First-principles data

When K2HfHF5 (space group Amm2) is calculated with PBEsol, the median energy of optical transitions is 11.33 eV. When Pb2SrTe3 (space group Immm, #71) (at the lattice parameters of SrSn2Te3) is calculated with r²SCAN, the ΘD (elastic) is 189.9 K. We ran r²SCAN on YSc3N2 (space group P63/mmc, #194) (biaxially strained by +2.4% in the (0001) plane) and found that its average volume per atom is 18 Å3/atom. We ran HSE06 on Zn2Be4Se5Te (space group P3m1, #156) and found that its calculated energy band gap is 2.9 eV. We ran AM05 on In2Pd12ZrHf (space group I4/mmm, #139) and found that its near-Fermi-level density of states (DOS, window half-width ≈ 0.4 eV) is 0.468 states/eV per atom. When CaHg2Ge (space group Fm-3m, #225) is calculated with HSE06, the calculated energy band gap is 0.0 eV. We ran DD-RSH-CAM on C4H8Cl2N8Zn (space group P21/c, #14) (under an applied pressure of 3 GPa) and found that its calculated energy band gap is 7.6 eV. When Ti3TaSiC2 (space group Cmcm, #63) is calculated with PBEsol (remark: without LO-TO splitting), the highest-frequency Γ mode without LO–TO splitting is 677 cm-1.